PdNb2S6 (C2/m), N substituting for S (site 1 of 3), 1 in 18 by DFT (LDA) → density of states within about 0.4 eV of the Fermi level 0.235 states/eV per atom
IrLa (P6_3/mmc, no. 194) by HSE12s → density of states within about 0.4 eV of the Fermi level 0.336 states/eV per atom
W3NbS6Se2 (P-6m2, no. 187), neutral S monovacancy (site 1 of 3), cell size N_atoms = 36 by rVV10 → density of states within about 0.4 eV of the Fermi level 0.270 states/eV per atom
MoP (P3m1, no. 156), Mg-for-Mo substitution, on 1 of 18 sublattice sites by DFT-PBEsol → density of states within about 0.4 eV of the Fermi level 0.392 states/eV per atom
NiZr4C3 (P6_3/mmc, no. 194), P-for-C substitution (site 1 of 2), on 1 of 18 sublattice sites by DFT-r2SCAN → density of states within about 0.4 eV of the Fermi level 0.314 states/eV per atom
CuCo (R3m, no. 160), Ni-for-Co substitution (site 1 of 4), 25% Ni doping by r2SCAN+rVV10 → density of states within about 0.4 eV of the Fermi level 0.632 states/eV per atom, spin polarisation near the Fermi level -55.57 %, net spin moment of the cell 6.164 μB, largest spin moment on one atom 1.980 μB
Al4CuPd2 (P4/mmm, no. 123) by DFT-r2SCAN → density of states within about 0.4 eV of the Fermi level 0.287 states/eV per atom
Cu2Rh (P-3m1, no. 164) by DFT-PBEsol → density of states within about 0.4 eV of the Fermi level 0.776 states/eV per atom